When a neutral Mn antisite on the Cl site (Mn_Cl) in MnN4H8Cl2 (C2/m) (30-atom cell, μ_i = μ_i(pure element)) is calculated with DFT (PBEsol), the formation energy E_f is 7.06 eV.

We ran mBEEF on a Sn atom occupying a Bi lattice site (Sn_Bi) in BiAuKRb (Ama2) (site fraction 1/8) (remark: doubtful: it includes the strain energy of another functional's geometry) and found that its ΔE_sub is 0.82 eV.

When LiAu3La4 (Pmm2) is calculated with r2SCAN meta-GGA, the lattice parameter a is 3.997 Å, the unit-cell parameter b is 4.856 Å, the length of lattice vector c is 11.54 Å, the density ρ is 8.552 g/cm3, the mean nearest-neighbour (NN) spacing is 3.077 Å and the avg. distance from Li to its 9 NNs is 3.178 Å.

We ran HSE06 hybrid DFT on the PtCo4Ir (10-10) surface (P-3m1) (11.3 Å thick film) (remark: doubtful: it includes the strain energy of another functional's geometry) and found that its specific surface energy is 1.82 J m⁻².

We ran r2SCAN0 on Ca substituting for Cd in cinnabar-type CdTe (P3121) (16.7% Ca) and found that its theoretical max. energy gap near E_F is 2.145 eV and its theoretical gap between the highest occupied and lowest unoccupied levels is 2.145 eV. When undoped CdTe (zinc blende, F-43m) is measured, the band gap is 1.5 eV.

When SrBaNa2B2O6 (Cm) is calculated with G0W0+BSE, the E_B of the lowest-lying direct exciton is 0.797 eV and the refractive index at λ = 589 nm from the Bethe–Salpeter equation is 1.763.

When Ag2Sr2Ge (C2/c) is calculated with DFT (PBEsol), the density of states within about 0.2 eV of the Fermi energy is 0.261 states/eV per atom, the Hill-averaged shear modulus G_H is 19.49 GPa, the Young's modulus (Voigt–Reuss–Hill average) is 51.43 GPa, the Voigt-Reuss-Hill Poisson ratio ν_VRH is 0.320, the longitudinal sound velocity v_l (polycrystalline) is 3.452 km/s and the transverse acoustic velocity v_T in polycrystalline form is 1.778 km/s.

When Pb substituting for Ti in Ti2C (I41/amd) (1 in 16) is calculated with HSE06 hybrid DFT, the density of states within about 0.4 eV of the Fermi energy is 0.340 states/eV per atom.